Simulation summary

near-interfacial V_O in an amorphous La2O3/HfO2 bilayer, both layers amorphous, a-HfO2 side, 3.2 Å from interface 2, site with 3 Hf nearest neighbors by DFT-HSE06 (remark: one site in one model; the glass itself may hold the carrier; this method missed its lab check) -> ε(0/-1) − E_VBM, a-La2O3 4.04 eV, E_C − E_t (0/-1, a-La2O3) 0.68 eV, ε(0/-1) − E_VBM, a-HfO2 4.79 eV, E_C − E_t (0/-1, a-HfO2) 0.76 eV, ε(-1/-2) − E_VBM, a-La2O3 4.20 eV, E_C − E_t (-1/-2, a-La2O3) 0.52 eV
near-interfacial V_O in an amorphous La2O3/SiO2 bilayer, both layers amorphous, a-SiO2 side, 3.3 Å from interface 1, site with 2 Si nearest neighbors by DFT-r2SCAN (remark: one site in one model; a metastable level in HSE06; the same calculation in HSE06 missed its lab check) -> ε(+2/+1) − E_VBM, a-La2O3 0.30 eV, ε(0/-1) − E_VBM, a-La2O3 3.51 eV